Computed values

rev-vdW-DF2 predicts that ordered NbReS2.5Te1.5 (space group P3m1, No. 156) (+2% biaxial (0001) strain at constant perpendicular cell length) has an average DOS within approximately ±0.4 eV of the Fermi level of 0.783 states/eV per atom, a ΔE vs. the undeformed cell of 6.528 meV per atom and a direction-averaged in-plane stress σip (positive for tension) of 2.595 GPa.
DFT (LDA) gives Ti3VHfS10 (space group P3m1, No. 156) (remark: doubtful: the average over energy may be far from the value at the Fermi level itself, and can even change the other way) an average DOS within approximately ±0.4 eV of the Fermi level of 0.350 states/eV per atom.